When Ca6 Co1 Ni1 O12 Ti2 [R32, no. 155] is calculated with DFT-PBEsol, the computed band gap is 0.00 eV.